DFT results

BaZnOS [P3m1] was studied in r²SCAN, where its mh (∥ ab) equals 1.2 m0 and its m*h,∥c equals 0.93 m0.
orthorhombic MoNa2O8PYb [Ibca] was studied in r²SCAN, where its a-axis hole effective mass equals 22 m0 and its m*h,b equals 38 m0.
CuC4ONH7Cl [C2/m] was studied in r²SCAN+rVV10, where its m*h,∥c equals 2.7 m0.
Within r²SCAN, tetragonal LuBiV2O8 (lutetium bismuth vanadium oxide) [I-4m2] is found to have a mh (∥ ab) of 1.7 m0 and a m*h,∥c of 1.0 m0.
monoclinic C12H16CaK2N12O16 [C2/m] was studied in r²SCAN+rVV10, where its mh at 18° to the (100) plane normal equals 8.9 m0 and its m*h,b equals 29 m0.
monoclinic LiCrW2O8 (lithium chromium tungsten oxide) [C2/c] was studied in r²SCAN+U, where its effective mass of holes at 9° to the ab-plane normal equals 4.6 m0, its hole eff. mass (9° from a) equals 24 m0 and its m*h,b equals 37 m0.
Y3CrSe6 [Pnnm] was studied in r²SCAN, where its m*h,b equals 0.29 m0, its m*h,∥c equals 0.64 m0 and its a-axis hole effective mass equals 2.4 m0.
Within r²SCAN, monoclinic Na3Sc2NpSe6 (sodium scandium neptunium selenide) [C2/m] is found to have a hole eff. mass (3° from a) of 3.6 m0, a m*h,b of 7.1 m0 and an effective mass of holes at 3° to the ab-plane normal of 23 m0.
Within r²SCAN+rVV10, rhombohedral Pb2SSe [R-3m] is found to have a mh (∥ ab) of 0.15 m0 and a m*h,∥c of 0.16 m0.
triclinic C7H8N6O2S [P-1] was studied in r²SCAN+rVV10, where its a-axis hole effective mass equals 5.3 m0 and its hole effective mass at 12° from the b axis equals 22 m0.
Within r²SCAN, K3LiZn2H8 [P-3m1] is found to have a mh (∥ ab) of 2.5 m0 and a m*h,∥c of 0.83 m0.
triclinic C24H30Cl2N2O6 [P-1] was studied in r²SCAN+rVV10, where its effective mass of holes in a direction inclined at 3° to [111] equals 11 m0, its hole eff. mass (31° from a) equals 14 m0 and its effective mass of holes in a direction inclined at 27° to [1−10] equals 21 m0.
orthorhombic BiCuPtS3 (bismuth copper platinum sulfide) [P2_12_12_1] was studied in r²SCAN, where its m*h,b equals 0.58 m0, its m*h,∥c equals 1.4 m0 and its a-axis hole effective mass equals 3.5 m0.
Within r²SCAN, trigonal RbLuMo2O8 (rubidium lutetium molybdenum oxide) [P-3m1] is found to have a mh (∥ ab) of 9.7 m0 and a m*h,∥c of 8.7 m0.
tetragonal Fr2MnI5 (francium manganese iodide) [I4mm] was studied in r²SCAN+U+rVV10, where its mh (∥ ab) equals 1.1 m0 and its m*h,∥c equals 0.95 m0.
Within r²SCAN, tetragonal In2PuO6 (indium plutonium oxide) [P4_2/mnm] is found to have a mh (∥ ab) of 6.4 m0 and a m*h,∥c of 6.7 m0.
triclinic C13H23N3O3 [P1] was studied in r²SCAN+rVV10, where its hole eff. mass (7° from a) equals 4.4 m0, its hole effective mass mh* at 15° from [001] equals 9.8 m0 and its hole effective mass mh* at 15° from the b* axis equals 27 m0.
monoclinic Sr2PuCl8 (strontium plutonium chloride) [C2/m] was studied in r²SCAN+rVV10, where its mh at 2° to the (100) plane normal equals 1.1 m0, its hole effective mass mh* at 2° from [001] equals 3.6 m0 and its m*h,b equals 8.8 m0.
Within r²SCAN, trigonal SrZn2As2 (strontium zinc arsenide) [P-3m1] is found to have a mh (∥ ab) of 0.27 m0 and a m*h,∥c of 0.63 m0.
monoclinic Rb4Re6S13 (rubidium rhenium sulfide) [C2/c] was studied in r²SCAN+rVV10, where its effective mass of holes in a direction inclined at 7° to [10−1] equals 0.86 m0, its mh at 24° to the (100) plane normal equals 3.3 m0 and its m*h,b equals 6.0 m0.
Within r²SCAN, orthorhombic C2CoN7Sr6 [P2_12_12] is found to have a m*h,∥c of 1.2 m0.
Within r²SCAN, orthorhombic CeAcTaN4 (cerium actinium tantalum nitride) [Cmcm] is found to have an a-axis hole effective mass of 0.21 m0, a m*h,∥c of 0.54 m0 and a m*h,b of 2.4 m0.
orthorhombic KZnScS3 (potassium zinc scandium sulfide) [Cmcm] was studied in r²SCAN, where its a-axis hole effective mass equals 0.32 m0, its m*h,∥c equals 1.5 m0 and its m*h,b equals 6.4 m0.
Within r²SCAN+U, monoclinic BaCa2CoF8 (barium calcium cobalt fluoride) [P2/m] is found to have a m*h,b of 14 m0.